Task: estimate the scalar-relativistic r2SCAN result for the Y–Hg pair (neutral atoms, isolated) (ΔE = E_pair − ΣE_atom, lowest electronic state identified) (remark: not checked against measurements).
Answer: pair potential V(r) at r = 2.4 Å 0.862 eV, pair potential V(r) at r = 2.6 Å 0.177 eV, pair potential V(r) at r = 2.8 Å -0.165 eV and pair potential V(r) at r = 3 Å -0.290 eV

Task: estimate the rev-vdW-DF2 result for HN(CH3)2* → CH3NHCH2* + H* on W(110) (remark: not checked against measurements).
Answer: surface reaction energy ΔE, each adsorbate in its own cell -0.74 eV

Q: What does RPBE//rev-vdW-DF2 give for the reaction AlH2(acac)* → AlH(acac)* + H* on Cu(111) (acac: acetylacetonate) (remark: this method puts whole depositions too far uphill)?
A: The surface reaction energy ΔE, each adsorbate in its own cell is -0.26 eV.

Q: What does DD-r2SCAN give for the vacancy–N complex (V_{O}–N_{O}) in monoclinic IGZO (P2/m) (two O sites in an ordered cation arrangement, one with 2 Ga + 2 Zn neighbours (mean distance 2.03 Å), the other with 3 In + 1 Zn (mean distance 2.12 Å), net moment of 0 μB in charge state +3 and 1 μB in charge state +2) (remark: one charge is never the lowest (negative U); a lower electronic state was found; the pair isn't bound at some charges; one vibration describes it poorly; such barriers missed their lab check, and real ones can be far lower)?
A: The classical hole capture barrier at charge +2 from the configuration coordinate diagram is 0.85 eV.

Task: estimate the RPBE//rev-vdW-DF2 result for the reaction Ru(dmbd)* + O* → Ru* + CH3C(CH2)C(CH2)(CH3)O* on Ru(10-11) (dmbd: 2,3-dimethylbutadiene) (remark: this method puts whole depositions too far uphill).
Answer: surface reaction energy ΔE, each adsorbate in its own cell 1.10 eV

Task: estimate the LC-ωPBE-D3(BJ)/SMD//B3LYP-D4 with no outer waters and a literature proton hydration energy result for the reaction [Al(OH)2(H2O)3]⁺(aq) ⇌ [Al(OH)3(H2O)2](aq) + H⁺(aq) (remark: the same calculation in ωB97M-V/SMD missed its lab check; the method's mean absolute error on like measurements is 4.1 log units).
Answer: pK_a at 25 °C 3.2

Task: estimate the DFT-r2SCAN result for an O atom (bonded to 2 In and 1 Ga; 3.55 Å from the defect) at interstitial H (charge +1; as a hydroxyl; nearest metals In at 2.4 Å, Ga at 2.5 Å, In at 2.6 Å, Ga at 3.0 Å and Ga at 3.4 Å) in amorphous In-Ga-O with In:Ga = 1:5 (remark: not checked against measurements; a learned potential made the glass; without the cell's charged background, about 0.2 eV higher per unit of positive charge; with the core hole its sign may differ).
Answer: O 1s BE shift (initial state only) vs. mean O BE of the defect-free film -0.32 eV and initial-state chemical shift of the O 1s XPS binding energy from the same atom's defect-free value -0.02 eV

Task: estimate the r2SCAN+rVV10 result for a freestanding (111)-oriented HfO2 thin film 5 cation layers thick, cut from the ferroelectric orthorhombic Pca2_1 phase (polar axis ∥ c, 1 × (O → N at the P+ surface, O → F at the P− surface)/45 Å²) (remark: not checked against measurements).
Answer: bulk-normalized polar displacement at the slab center (component along the bulk polarization) 101 %, magnitude of the in-plane relative cation–anion displacement in the middle of the slab 0.227 Å and surface-normal component of the polar displacement at mid-thickness (cations vs. anions, toward the positive face) 0.182 Å

Task: estimate the r2SCAN with half a core hole result for an O atom (neighbours Zn at 1.90 Å (which has 3 O), Zn at 1.98 Å (4 O), Zn at 2.00 Å (4 O), In at 2.24 Å (6 O); 2.55 Å from the defect) at an O vacancy (charge +2; the missing O was bonded to 2 In and 2 Zn; nearest metals Zn at 2.1 Å, In at 2.1 Å, In at 2.5 Å, Zn at 2.7 Å and Zn at 3.3 Å) in non-crystalline In–Ga–Zn oxide with [In]:[Ga]:[Zn] = 1:1:2 (broadened by 1 eV, energy scale aligned to the experimental peak of ZnO) (remark: not checked against measurements; a learned potential made the glass).
Answer: oxygen K-edge photoabsorption cross section at peak 1 of 3 1.00 Mb, X-ray absorption cross-section σ at the 2nd of 3 O K-edge peaks 0.87 Mb and maximum cross-section of the 3rd of 3 peaks in the O K-edge absorption spectrum 0.56 Mb

Q: What does r2SCAN + Landauer transport give for interstitial B at the (112)[1-10] symmetric tilt grain boundary in C11b MoSi2 (boundary loaded with 4.89 solute atoms per nm²) (remark: this method missed its lab check on pure metals' clean boundaries; the functionals differ widely on the added resistance; may not be converged; sensitive to the cell, as the crystal has few channels)?
A: The RA_doped − RA_clean is -2.1 fΩ m², the area-specific resistance is 12.8 fΩ m², the ⟨R⟩, average electron reflection probability is 62.5 % and the Landauer conductance divided by cross-sectional area is 0.04885 ×10¹⁵ S/m².

Task: estimate the HSE06 on r2SCAN geometries result for a Zn atom (bonded to 4 O; 2.70 Å from the defect) at interstitial H (charge -1; as a hydroxyl; nearest metals Ga at 2.4 Å, Zn at 2.5 Å, Zn at 2.5 Å, In at 2.5 Å and Zn at 2.6 Å) in non-crystalline In–Ga–Zn oxide with [In]:[Ga]:[Zn] = 2:1:3 (remark: such values missed their lab check; a learned potential made the glass; it may ionize in a larger cell; metals trap two of the electrons, and in HSE06 such forms are almost never as stable as charge +1; includes a lasting rearrangement of the glass).
Answer: ⁶⁷Zn quadrupolar coupling constant C_Q 19.5 MHz

Q: What does scalar-relativistic MP2 give for the Ni–Zr pair (neutral atoms, isolated) (ΔE = E_pair − ΣE_atom, lowest electronic state identified) (remark: not checked against measurements; far from CCSD(T), as second order isn't enough)?
A: The pair potential V(r) at r = 1.3 Å is 17.92 eV, the pair potential V(r) at r = 1.4 Å is 8.089 eV, the pair potential V(r) at r = 1.5 Å is 2.057 eV, the pair potential V(r) at r = 1.6 Å is -1.759 eV and the pair potential V(r) at r = 1.8 Å is -5.308 eV.

Q: What does DFT-PBEsol give for an epitaxial Ti film lattice-matched in plane to bare cubic TaN(100) (remark: the same calculation in r2SCAN+rVV10 missed its lab check on wetting; a layer relaxed to another structure in this method; a soft, vacancy-free slab, unlike the real crystal; the slab's layers can slide, which moves energies by 0.2 eV)?
A: The incremental formation energy per atom of layer 3 vs. unstrained bulk metal is 0.14 eV.

Task: estimate the PBEsol ΔSCF on r2SCAN+rVV10 geometries result for an F atom (bonded to C; one of 2 alike) of intact adsorbed CF3 on clean RuAl(110) (adsorbed at a surface density of 1.00 × 10¹⁴ per cm²) (remark: its lab check passed, but had no case like this; at best metastable, as a reacted form is lower).
Answer: F 1s BE (vs. E_F, one-point calibration to experiment) 686.09 eV

Q: What does HSE06+rVV10 on r2SCAN+rVV10 geometries give for one Pd atom on free-standing monolayer 1H-MoS2 with one S vacancy in the upper face, at 4% biaxial tension (where it lands from above, in a periodic sheet of 80 atoms)?
A: The top filled electronic level, measured from the vacuum level on the side where the atom sits is -6.06 eV and the LUMO energy relative to the vacuum level on the atom's side is -4.85 eV.

Task: estimate the rev-vdW-DF2//r2SCAN+rVV10 result for TiBr4 adsorbed on bare α-Al2O3(0001) (coverage 0.73 per nm², intact) (remark: not checked against measurements; partly dissociated, with a bond stretched by over 18%).
Answer: adsorption energy, defined as E(adsorbate/surface) − E(surface) − E(free adsorbate) -2.98 eV

Task: estimate the DFT-HSE06 result for Al substituting for C (Al_{C}) in 4H-silicon carbide (4H phase, h site of the C sublattice, +1 charge state, spin moment 2 μ_B) (remark: its small supercell probably lowers the symmetry; from a small supercell, whose images affect the defect strongly).
Answer: on-site IFC of Al (softest axis) 14.6 eV/Å², on-site IFC of Al (intermediate axis) 14.8 eV/Å² and maximum principal value of the onsite force-constant tensor Φ_ii of the aluminum atom 23.8 eV/Å²

Q: What does rev-vdW-DF2 give for a 6-monolayer-thick WS2 film with AbA/BcB/CaC/AbA/BcB/CaC stacking order (atomic planes listed from the bottom, A/B/C for anions and a/b/c for cations) (remark: not checked against measurements)?
A: The in-plane lattice constant held at the single-layer value is 3.170 Å, the per-interface interlayer cohesive energy is 22.58 meV Å⁻², the electrostatic potential jump from the vacuum below to the vacuum above is -305.2 mV and the out-of-plane 2D polarization (positive upward) is -2.702 pC/m.

Task: estimate the RPBE ΔSCF on r2SCAN+rVV10 geometries result for a C atom (bonded to 2 H, O and C; one of 3 alike) of gaseous triethoxyphosphine (P(OEt)3) (isolated molecule).
Answer: C 1s core ionization energy (vacuum-level reference, calibrated using one measured peak) 291.99 eV and shift in C 1s core ionisation energy relative to carbon attached to 4 H in CH4 gas 1.15 eV

Task: estimate the binary-encounter-Bethe (BEB) theory on Hartree-Fock orbitals with an ωB97M-V threshold result for gaseous EtCOOH (name: propionic acid).
Answer: peak total electron-impact ionisation cross-section 9.66 Å²

Task: estimate the DFT-HSE06 result for a Ga dangling bond (backed by three N) with added Cl near the interface of SiO2 on the polar faces of GaN (distance from interface 1 0.7 Å, within GaN, (0001) Ga-face in contact with SiO2) (remark: one site in one model; a metastable level; a lower structure may be missing; the passivant also bonds to other atoms; this method missed its lab check).
Answer: E_t − E_v (+1/0), GaN 0.09 eV

Task: estimate the r2SCAN+rVV10 result for a shorted capacitor of wurtzite Al0.86Sc0.14N (0001) between Mo(111) electrodes (8 cation planes thick, ordered alloy with zigzag chains of the rarer cation, bcc Mo strained to fit the film, abrupt single-domain model, planes counted from the interface that the polarization points away from) (remark: not checked against measurements; the electrode is strained by up to 5.8%).
Answer: local cation–anion polar displacement normal to the interface at cation plane 7 0.57 Å and local cation–anion polar displacement normal to the interface at cation plane 8 0.59 Å

Q: What does RPBE//rev-vdW-DF2 give for SiHCl3* → SiCl3* + H* on Rh(211) (remark: not checked against measurements)?
A: The surface reaction energy ΔE, each adsorbate in its own cell is -1.28 eV.

Q: What does r2SCAN+rVV10 give for TiO2:Al (rutile, 2 Al_Ti + 1 V_O in 8 f.u.) (lowest-energy config. found, (100) film, ε_biaxial = +2%, SG P1, ideal rutile a, b, c axes) (remark: not checked against measurements; undoped rutile TiO2 comes out much too soft; includes local shifts around the defects)?
A: The average polar displacement of Ti along a is 0.040 Å, the average polar shift of Ti in the b direction is 0.045 Å, the average polar shift of Ti in the c direction is 0.058 Å and the ionic polarization P_ion (nominal charges) is 14.4 μC cm⁻².

Task: estimate the RPBE//rev-vdW-DF2 result for the reaction Al(CH3)2* + TaCl5* → Al(CH3)2Cl* + TaCl4* on the Al-terminated Al3Ta(110) surface.
Answer: E_TS − E_IS, with the reactants adsorbed separately as the initial state 0.29 eV

Task: estimate the DFT-HSE06 result for a vacancy of S beside a vacancy of S in the same plane in free-standing monolayer MoSSe (Janus 2H) (remark: the same atoms are lower as another defect; such sites, shapes and spins missed their lab check).
Answer: net magnetic moment from spin at q = +1 1 Bohr magnetons, net magnetic moment from spin at q = 0 0.0 Bohr magnetons, net magnetic moment from spin at q = -1 1 Bohr magnetons and net magnetic moment from spin at q = -2 2 Bohr magnetons

Q: What does HSE06+rVV10 on r2SCAN+rVV10 geometries give for one Bi atom on free-standing monolayer h-BN with a four-atom hole (one N and its three neighbours) whose 6 rim atoms are replaced by O (remark: not checked against measurements; assumes that the spin changes freely)?
A: The penetration barrier through the sheet from the landing site is 2.45 eV.

Q: What does r2SCAN+rVV10 give for the band of the symmetric C-H stretch of CH3 bonded to C (3 modes per cell) at the reacting site after the step AsH2C(CH3)3(g) → AsHC(CH3)3* + H* (at two bonded surface atoms (bare Al and bare As)) on clean AlAs(110) (cell area 1.4 nm²) (remark: the product may have lower forms)?
A: The mean bond length ⟨r⟩ of the stretching bonds is 1.097 Å and the longitudinal interatomic force constant (Cartesian IFC) of the bond is 28.8 eV/Å².

Task: estimate the RPBE//rev-vdW-DF2 result for the reaction CN* → C* + N* on Si/Ti-terminated Ti5Si3(0001) (remark: not checked against measurements; the program warned about an electronic state).
Answer: surface reaction energy ΔE, each adsorbate in its own cell -0.98 eV

Task: estimate the DFT-r2SCAN result for a Zn atom (bonded to 4 O; 3.62 Å from the defect) at an O vacancy holding one H (charge -1; as H on metal; the missing O was bonded to 3 In and 1 Zn; nearest metals In at 1.7 Å, Zn at 2.0 Å, Zn at 2.2 Å, Zn at 2.7 Å and Zn at 3.0 Å) in amorphous In-Zn oxide (In:Zn = 1:3) (remark: such values missed their lab check; a learned potential made the glass; it may ionize in a larger cell; metals trap two of the electrons, and in HSE06 such forms are almost never as stable as charge +1).
Answer: ⁶⁷Zn quadrupolar coupling constant C_Q 13.2 MHz and EFG asymmetry parameter η 0.79

Q: What does r2SCAN+rVV10 give for a surface Ti atom (bonded to 5 C; 0.1 Å below the surface's top heavy atom; one of 13 alike) of clean TiC(100)?
A: The shortest Ti–C bond length is 2.08 Å and the longest Ti–C bond length is 2.16 Å.

Q: What does r2SCAN+rVV10 give for acetic acid adsorbed on hydroxylated β-Ga2O3(010), with 5.8 terminal OH and 5.8 bridging OH per nm² (molecular adsorption, coverage 0.73 nm⁻²)?
A: The substrate deformation energy E_def,sub is 0.53 eV, the adsorbate preparation energy is 0.50 eV, the interaction energy between the deformed adsorbate and the deformed surface is -2.50 eV and the non-local dispersion part of the adsorption energy is -0.30 eV.